Calculated properties

r2SCAN predicts that a sheet of SnGeBi<sub>2</sub>Sb<sub>2</sub>Se<sub>8</sub> (remark: doubtful: it includes the strain energy of another functional's geometry) has a mixing enthalpy ΔH<sub>mix</sub> with respect to SnGeBi<sub>4</sub>Se<sub>8</sub> and SnGeSb<sub>4</sub>Se<sub>8</sub> in the same 2D structure of 1.794 meV/atom.